With r²SCAN, we obtain for Y5IrSn3 (P63/mcm) (remark: the magnetic order is undecided) a net magnetic moment μ of 0.01 μ_B/atom. With r²SCAN, we obtain for KLuO2 (R-3m) a net magnetic moment μ of 0.00 μ_B/atom. With r²SCAN, we obtain for RaPd5 (Pnma) a net magnetic moment μ of 0.00 μ_B/atom. With r²SCAN, we obtain for Ge5As4 (C2/m) a net magnetic moment μ of 0.00 μ_B/atom. With r²SCAN, we obtain for LaGeSe (P4/nmm) a net magnetic moment μ of 0.00 μ_B/atom. With r²SCAN+rVV10, we obtain for CsRbTe3 (Cmc21) a net magnetic moment μ of 0.00 μ_B/atom. Calculations on RhAuIn3 (P3m1) with r²SCAN yield a net magnetic moment μ of 0.00 μ_B/atom. With GGA-PBEsol, we obtain for Na2TaAs2 (Ibam) (remark: the magnetic order is undecided) a net magnetic moment μ of 0.00 μ_B/atom. Calculations on Ni2GaSb2 (P-3m1) with r²SCAN yield a net magnetic moment μ of 0.00 μ_B/atom. With r²SCAN, we obtain for CoPd4B (I4/m) (remark: the magnetic order is undecided) a net magnetic moment μ of 0.32 μ_B/atom. Calculations on Pt4Ag6F (P2/m) with GGA-PBEsol yield a net magnetic moment μ of 0.00 μ_B/atom. With GGA-PBEsol, we obtain for BaZnSi (P-6m2) a net magnetic moment μ of 0.00 μ_B/atom. Calculations on SrAlSiN3 (Cc) with r²SCAN yield a net magnetic moment μ of 0.00 μ_B/atom. With r²SCANh, we obtain for Ag2CdSnTe2Se2 (Fmm2) a net magnetic moment μ of 0.00 μ_B/atom. With r²SCAN+rVV10, we obtain for LaCu3 (Immm) a net magnetic moment μ of 0.00 μ_B/atom. Calculations on Zr2Sb2O7 (C2/c) with r²SCAN yield a net magnetic moment μ of 0.00 μ_B/atom.